First-principles data

## Sc2Ga (space group I4/mmm)
HSE06 results
density of states N(E) averaged over approximately EF ± 0.2 eV: 0.703 states/eV per atom
mean carrier speed at the Fermi energy: 3.669 10⁵ m/s
modulus of rigidity (Hill average): 46.73 GPa
modulus of elasticity (Hill average): 115.3 GPa
elastic modulus C11: 127.3 GPa
elastic modulus C12: 23.89 GPa

## cubic CHfN₃Nb₃ (space group Pm3̄m)
PBEsol results
density of states N(E) averaged over approximately EF ± 0.2 eV: 0.457 states/eV per atom
modulus of rigidity (Hill average): 169.7 GPa
modulus of elasticity (Hill average): 432.1 GPa
elastic modulus C11: 666.1 GPa
elastic modulus C12: 143.9 GPa
elastic modulus C44: 126.3 GPa